PBE run on W2MoSi6 (Fmmm), (010) surface, 15.7 Å film finished: density of states within about 0.2 eV of the Fermi level = 0.347 states/eV per atom